Calculated properties

* ordered Mg$_{0.25}$Zn$_{0.75}$CN$_2$ (R$\bar{3}$m, No. 166): HSE06 hybrid DFT density 3.657 g/cm^3, average nearest-neighbor distance 1.463 Å, unit-cell parameter a 6.533 Å, unit cell dimension c 14.02 Å, average distance from Mg to its 6 nearest neighbors 2.190 Å, average distance from Zn to its 6 nearest neighbors 2.192 Å
* MnCo$_2$Ni$_2$Pt$_3$ (Cm, No. 8): r2SCAN meta-GGA density 13.89 g/cm^3, average nearest-neighbor distance 2.560 Å, unit-cell parameter a 5.318 Å, b 8.609 Å, unit cell dimension c 5.240 Å, angle between the a and c axes of the conventional cell 119.3 °